Calculated properties

(001)-oriented InGa₂AlS₆ surface in C2/c, #15, d_slab = 9.3 Å | DFT (PBEsol) | electron affinity χ: 4.88 eV
Ag₃Al₅ in P2/m, #10, neutral Ag-on-Al antisite defect (Ag_Al) (next to 3 Ag and 9 Al), 32-atom supercell, Ag-rich conditions | SevenNet-l3i5 (machine-learned potential) | formation energy E_f: -0.19 eV
tetragonal Ba₂CoSi₂O₇ | r²SCAN+rVV10 | calculated widest DOS gap near the Fermi level EF: 1.946 eV | calculated HOMO-LUMO energy gap ΔEHL: 1.946 eV
Ti2CoNi2Si4 in P3m1, (11-20) surface, 5.8 Å film | BEEF-vdW | density of states within about 0.2 eV of the Fermi energy: 0.653 states/eV per atom
ytterbium dirhodium disilicide in I4/mmm, #139, neutral vacant Rh site (Va_Rh), 25-atom supercell | OFR2 (remark: doubtful) | density of states within about 0.4 eV of the Fermi energy: 0.398 states/eV per atom
YCuMnGe2 in I-4m2 | hybrid DFT (HSE06) | density of states within about 0.4 eV of the Fermi energy: 0.287 states/eV per atom | spin polarization ratio near the Fermi energy: -36.05 % | maximum spin magnetic moment on a single atom: 3.997 μ_B
magnesium tin nitride in I4̄2d, #122, Ga substitutional on Sn (Ga_Sn), 1-in-8 replacement | DFT (r2SCAN) (remark: doubtful) | total spin moment ms of the cell: 0.414 μ_B | maximum spin magnetic moment on a single atom: 0.066 μ_B
(110)-oriented TiCrMnAl surface in F4̄3m, #216, d_slab = 4.2 Å | DFT-LDA (remark: doubtful) | density of states within about 0.2 eV of the Fermi energy: 1.266 states/eV per atom | spin polarization ratio near the Fermi energy: -51.92 % | maximum spin magnetic moment on a single atom: 2.727 μ_B
MoIr₃ in P6₃/mmc, #194, Zn substitutional on Ir (Zn_Ir), 1-in-18 replacement | PET-OMat-S (machine-learned potential) | substitution energy: 0.92 eV
(010)-oriented NbW₂Mo surface in Immm, #71, d_slab = 9.0 Å | AM05 | calculated VBM–CBM gap: 0.00 eV
RuRh2NiAl4 in P4mm, neutral Al vacancy (next to 6 Al, 4 Rh and 4 Ru), 32-atom cell | r²SCAN+SOC | density of states within about 0.4 eV of the Fermi energy: 0.392 states/eV per atom
CoPt₂Cu₂ in R3̄m, #166 | DFT-LDA | total magnetic moment per atom: 0.42 μ_B/atom
MoCrAsP₃ in Cm, #8 | PET-OMat-S (machine-learned potential) | Hill-averaged shear modulus GH: 94.51 GPa | Young's modulus (Voigt–Reuss–Hill average): 231.5 GPa | maximum phonon frequency at Γ (simulation cell): 412.5 cm⁻¹ | MoCrAs₄–MoCrP₄ mixing energy (Cm endmembers as reference): 32.21 meV per atom | Poisson's ratio νH in the Hill approximation: 0.225 | polycrystalline longitudinal elastic wave velocity vl: 6.632 km/s
zirconium monotelluride in P4/nmm, #129, sheet, 2 ML | DFT-LDA | calculated VBM–CBM gap: 0.00 eV
(110)-oriented BeCdSe₂ surface in Pmc2₁, #26, d_slab = 13.5 Å | DFT (PBEsol) | calculated smallest direct gap: 1.840 eV
(001)-oriented TiNiAl₂ surface in Cmcm, #63, d_slab = 6.2 Å | DFT (r2SCAN) | density of states within about 0.2 eV of the Fermi energy: 1.037 states/eV per atom
LuHOSe in P21/m, (010) surface, 7.8 Å film | TASK | electron affinity χ: 1.01 eV
URuSi in Pnma, #62 | N12 (remark: doubtful: the cells may be in different spin or electronic states, so their differences needn't come from the stated change) | density of states within about 0.4 eV of the Fermi energy: 1.611 states/eV per atom
Ti₃Pt₂NiGe₃ in Imm2, #44 | DFT (r2SCAN) | direction-averaged hole mass mh (harmonic mean): 0.753 m0
Ti₃Ga₂O in P4₁32, #213, Pb substitutional on Ga (Pb_Ga), 1-in-8 replacement | hybrid DFT (HSE06) | density of states within about 0.4 eV of the Fermi energy: 0.251 states/eV per atom
Na₄UO₅ in I4/m, #87 | hybrid DFT (HSE06) | V/N: 13.2 Å3/atom
chalcopyrite CdSiAs2 in I-42d | hybrid DFT (HSE06) | ΔEf: -0.21 eV atom⁻¹ [experimental value: formation enthalpy = -74.5 kJ/mol]
ordered MoS₁.₇₅Te₀.₂₅ in P3m1, #156 | rev-vdW-DF2 | calculated HOMO-LUMO energy gap ΔEHL: 0.050 eV
ordered Cd₀.₇₅Hg₀.₂₅Te in Amm2, #38, Ga substitutional on Hg (Ga_Hg), 1-in-4 replacement | PET-OMAD-S (machine-learned potential) | substitution energy: -0.10 eV